Computed values

We ran one-shot HSE06 on r2SCAN+rVV10 orbitals and geometries on a free-standing (-101) film of 10 cation layers cut from monoclinic (P21/c) ZrO2 (bare) (remark: this method missed its lab check; the k-mesh can miss a band edge) and found that its ionisation energy (from the bulk band edge, mean of both faces) is 7.29 eV.
We ran HSE06 on r2SCAN+rVV10 geometries on a free-standing (010) slab of polar orthorhombic (Pca21) Hf0.5Zr0.5O2 with 6 cation layers (polar axis c, Hf and Zr in alternate planes, with 1 H2O taken up on each face per 27 Å² cell) (remark: not checked against measurements; sensitive to the arrangement of H; the k-mesh can miss a band edge) and found that its ionisation energy (mean of both faces) is 7.60 eV, its electron affinity (mean of both faces) is 1.96 eV and its theoretical band gap (counting any surface states) is 5.63 eV.
We ran one-shot HSE06 on r2SCAN+rVV10 orbitals and geometries on a free-standing (110) slab of tetragonal (P42/nmc) HfO2 with 6 cation layers (indexed on a 3.6 × 3.6 × 5.2 Å cell, with 1 × (3 O replaced by 2 N) on each face per 26 Å² cell) (remark: not checked against measurements; it may have no barrier to the lower form; only metastable; the k-mesh can miss a band edge) and found that its ionisation energy (mean of both faces) is 7.55 eV, its electron affinity (mean of both faces) is 3.27 eV and its theoretical band gap (counting any surface states) is 4.28 eV.
We ran r2SCAN+rVV10 on a free-standing (001) film of 6 cation layers cut from anatase (I41/amd) TiO2 (2×2 cell, with 3 HCl taken up on each face per 57 Å² cell) (remark: the same calculation in HSE06 missed its lab check; sensitive to the arrangement of H; the k-mesh can miss a band edge) and found that its ionisation energy (from the bulk band edge, face with the higher vacuum level) is 8.46 eV and its ionisation energy (from the bulk band edge, face with the lower vacuum level) is 8.43 eV.